Simulation summary

GeSnTe2, ultrathin sheet, strained +2% along both in-plane axes; revPBE (remark: doubtful); ionization potential 4.2 eV
ZrPtS2Se2, sheet; r²SCAN (remark: doubtful); ionization potential 5.8 eV
gallium(III) nitride (GaN), ultrathin sheet; HSE06@PBE; ionization potential 6.2 eV
WMoSe4, sheet, +3% biaxial strain in its plane; PBEsol; ionization potential 5.4 eV
IMgPZn, ultrathin sheet, uniaxially strained in-plane by +3%, normal to a shortest lattice vector; TPSS (remark: doubtful); ionization potential 3.0 eV
As2SeTe2, ultrathin sheet; HSEsol; ionization potential 5.2 eV
germanium monosulfide (GeS), ultrathin sheet; PBEsol (remark: doubtful); ionization potential 6.5 eV
ZrSe2, sheet, on the lattice of SnSe2; HSEsol; ionization potential 6.2 eV
Mo2SSe3, ultrathin sheet, strained -1.6% along both in-plane axes; HSE06@PBE (remark: doubtful); ionization potential 5.7 eV
BiInSb4Te9, ultrathin sheet; HSE06@PBE (remark: doubtful: the k-points may have missed a band edge, or a crossing of bands); ionization potential 5.1 eV
In4SSe2Te3, ultrathin sheet; HSE06@PBE (remark: doubtful); ionization potential 4.9 eV
Cl6CrV, ultrathin sheet, uniaxially strained in-plane by +0.5%, normal to a shortest lattice vector; PBE; ionization potential 6.0 eV
S3SbSc, ultrathin sheet; PBEsol+SOC (remark: doubtful); ionization potential 5.5 eV
InSbSeTe2, sheet, on the lattice of BiSbSeTe2; optB88-vdW (remark: doubtful); ionization potential 5.7 eV
Sb3ScSe2Te4, ultrathin sheet; HSE06 (remark: doubtful); ionization potential 5.2 eV
SnZnPCl, sheet; r²SCAN (remark: doubtful); ionization potential 4.9 eV
cadmium(II) bromide (CdBr2), ultrathin sheet, using the CdCl2 cell parameters; HSE06@PBE; ionization potential 7.8 eV
tin(IV) sulfide (SnS2), ultrathin sheet, strained +0.75% along both in-plane axes; PBEsol; ionization potential 6.8 eV
boron nitride (BN), ultrathin sheet, strained +1% along both in-plane axes; r²SCAN; ionization potential 6.1 eV
aluminium iodide (AlI3), ultrathin sheet, strained +3% along both in-plane axes; PBE; ionization potential 6.4 eV
gallium(II) selenide (GaSe), ultrathin sheet; PBEsol; ionization potential 5.9 eV
Sb2S3, sheet; PBE+D4; ionization potential 5.7 eV
AsBiSe2Te, ultrathin sheet; RPBE (remark: doubtful); ionization potential 5.6 eV
AlN, sheet, +0.8% uniaxial strain along a shortest lattice vector; PBE; ionization potential 5.3 eV
GeSSe3Sn, ultrathin sheet; HSEsol (remark: doubtful); ionization potential 6.2 eV
zinc(II) oxide (ZnO), ultrathin sheet, strained +1.5% along both in-plane axes; PBE+D4+U; ionization potential 4.7 eV
indium monotelluride (InTe), ultrathin sheet, uniaxially strained in-plane by +1%, normal to a shortest lattice vector; revPBE+SOC; ionization potential 5.2 eV
Sb2SeTe2, ultrathin sheet; WC (remark: doubtful); ionization potential 5.0 eV
HfS8Sn3, ultrathin sheet; r²SCAN; ionization potential 7.1 eV
Bi2Sb4Te9, sheet; RPBE; ionization potential 4.8 eV
BiIn2SbTe6, ultrathin sheet, uniaxial strain εxx = -1%, x ∥ shortest lattice vector; SCAN; ionization potential 5.3 eV
GeHfSiTe8Zr, ultrathin sheet; r²SCAN (remark: doubtful); ionization potential 5.0 eV